First-principles data

Crystal  Symmetry  Case  Method  Remark  Result
trigonal In<sub>2</sub>GaN<sub>3</sub>  P3m1, trigonal  -  r²SCAN  -  formation energy -0.20 eV/atom
orthorhombic WMoN<sub>2</sub>  Pnnm, orthorhombic  (100) surface, 7.4 Å thick layer  PBE  -  work function 4.55 eV
TaB<sub>2</sub>  -  (11-20)-cut slab, slab thickness of about 9 Å  LDA  -  work function 5.19 eV
In3AlP2Sb2  R3m  neutral Al vacancy, 32-atom cell, from the pure elements  PBEsol  doubtful  formation energy 1.62 eV
rhombohedral TiSiC<sub>2</sub>  R3m, rhombohedral  -  MACE-MPA-0 (machine-learned potential)  -  bulk modulus 158 GPa
orthorhombic SnGeO<sub>4</sub>  Cmmm, orthorhombic  In<sub>Sn</sub> defect, sublattice concentration 1/4  PBEsol  -  lattice constant a 6.486 Å; lattice constant b 6.622 Å; lattice constant c 3.057 Å; mean distance from the doped site to its 6 nearest neighbours 2.109 Å; change in volume per atom 1.527 %
ε-Ag<sub>3</sub>Sn  -  (100) surface, 4.9 Å thick layer  PBE  -  work function 4.33 eV
η2-AlCu  C2/m  (100) surface, 6.0 Å film  r²SCAN  doubtful: it includes the strain energy of another functional's geometry  surface energy 1.51 J/m2
rhombohedral Hf<sub>6</sub>ZrC<sub>7</sub>  R-3m, rhombohedral  -  PBEsol  -  density of states within about 0.4 eV of the Fermi level 0.153 states/eV per atom
Sr3LaSi8  C222  -  LDA  -  volume 21.4 Å³/atom
chalcopyrite CdGeAs<sub>2</sub>  I-42d, tetragonal  (110) surface, 4.2 Å thick layer  r²SCAN  -  ionization potential 5.54 eV
α-Fe  -  Zn<sub>Fe</sub> defect, sublattice concentration 1/32  PBEsol  -  lattice constant a 2.791 Å; mean distance from the doped site to its 8 nearest neighbours 2.458 Å; change in volume per atom 0.489 %